First-principles data

According to PBEsol, Mn incorporated on the Sn sublattice (next to 1 Ge and 3 Sn) in Sn₅Ge₇ in #143 (site fraction 1/15) has a substitution energy of 1.7 eV.